{"formula": "TiAl", "sg": "Pnma", "xc": "r2SCAN meta-GGA", "formation enthalpy [eV/atom]": -0.43, "experiment": "TiAl (P4/mmm): formation enthalpy = -17.4 kcal/mol, or -0.377 eV/atom (298 K)"}
{"formula": "cubic InGeSb", "sg": "P2_13", "xc": "DFT-LDA", "remark": "doubtful: it includes the strain energy of another functional's geometry", "formation enthalpy [eV/atom]": 0.21}
{"formula": "trigonal Ta2Nb2CN3", "sg": "P3m1", "xc": "r2SCAN meta-GGA", "formation enthalpy [eV/atom]": -0.98}
{"formula": "orthorhombic NiIrWV", "sg": "Pmmm", "xc": "HSE06 hybrid DFT", "formation enthalpy [eV/atom]": -0.27}
{"formula": "rhombohedral ordered BaS0.25Se0.75", "sg": "R-3m", "xc": "DFT (PBEsol)", "formation enthalpy [eV/atom]": -2.09}
{"formula": "rhombohedral Na2CsSb", "sg": "R3m", "xc": "DFT-LDA", "remark": "doubtful: it includes the strain energy of another functional's geometry", "formation enthalpy [eV/atom]": -0.41}
{"formula": "rhombohedral Sn4PbSe5", "sg": "R-3m", "xc": "MACE-MPA-0 (machine-learned potential)", "formation enthalpy [eV/atom]": -0.46}
{"formula": "Ti2RhNi", "sg": "P4/mmm", "xc": "r2SCAN meta-GGA", "formation enthalpy [eV/atom]": -0.57}
{"formula": "CaNbO3", "sg": "I4/mcm", "xc": "DFT-LDA", "remark": "doubtful: it includes the strain energy of another functional's geometry", "formation enthalpy [eV/atom]": -3.18}
{"formula": "tetragonal Al2WMoV8", "sg": "I4/mmm", "xc": "r2SCAN meta-GGA", "formation enthalpy [eV/atom]": -0.14}
{"formula": "hexagonal Zr2YB6", "sg": "P6/mmm", "xc": "optB88-vdW", "remark": "doubtful: it includes the strain energy of another functional's geometry", "formation enthalpy [eV/atom]": -0.88}
{"formula": "tetragonal InRu2W", "sg": "P4/mmm", "xc": "vdW-DF3-opt1", "formation enthalpy [eV/atom]": 0.03}